r2SCAN run on orthorhombic V5Sn(100) (space group Cmmm, #65), film thickness 8.7 Å finished: workfunction = 4.80 eV
PBEsol run on tetragonal Rh4Ni(110) (space group I4/m, #87), film thickness 12.5 Å finished: density of electronic states g(E) within roughly 0.2 eV on either side of the Fermi level = 1.645 states/eV per atom
r2SCAN run on tetragonal SrNi4Sn2(101) (space group I4/mcm, #140), film thickness 8.2 Å finished: mean NN distance = 2.514 Å, vertical distance between the film's topmost and bottommost nuclei = 7.248 Å, shortest interatomic distance = 2.290 Å
LDA run on In2SeS (space group Pmn21), (110) surface, 11.4 Å film finished: computed band gap = 0.64 eV
HSE06 run on MgAl2O4 (space group Cmcm), Mo substituting for Mg, 1 in 6 finished: computed widest gap in the density of states around EF = 2.833 eV, computed occupied-unoccupied gap = 2.703 eV, total magnetization of the cell = 4 Bohr magnetons, highest spin moment of any atom = 2.448 Bohr magnetons
GFN1-xTB (tight binding) run on rhombohedral Si7C4Ge3 (space group R3, #146), nitrogen on the carbon site (site 2 of 2), 25% N-doped finished: computed widest gap in the density of states around EF = 0.663 eV, computed occupied-unoccupied gap = 0.000 eV
PBEsol run on tetragonal WMoSn (space group I4/mmm, #139), neutral tungsten vacancy, 30-atom cell, chemical potentials of the pure elements finished: formation energy E_f = 3.73 eV
HSE06 run on Cu3AsS4 (space group Pmn21) finished: computed occupied-unoccupied gap = 1.285 eV
PBEsol+SOC run on tetragonal UNi2P2 (space group I4/mmm, #139) finished: density of electronic states g(E) within roughly 0.2 eV on either side of the Fermi level = 1.427 states/eV per atom, highest spin moment of any atom = 1.045 Bohr magnetons, highest atom-resolved orbital moment mL in absolute value = 1.082 Bohr magnetons
PBEsol run on MnFe2ZnN (space group P4/mmm) finished: density of electronic states g(E) within roughly 0.4 eV on either side of the Fermi level = 0.879 states/eV per atom, spin polarisation of the electronic states near the Fermi level = -14.13 %, highest spin moment of any atom = 1.326 Bohr magnetons
WC run on triclinic InSeO3F(001) (space group P-1, #2), film thickness 6.5 Å finished: ionization potential (IP) = 6.72 eV
HSE06 run on orthorhombic Ta2VRu5(100) (space group Pbam, #55), film thickness 5.3 Å finished: computed band gap = 0.00 eV